- orthorhombic Ta4NbWC2N4 [Imm2]: r2SCAN meta-GGA (remark: doubtful: it includes the strain energy of another functional's geometry) Ta2NbCN2–Ta2WCN2 mixing energy (Amm2 endmembers as reference) -17.41 meV atom⁻¹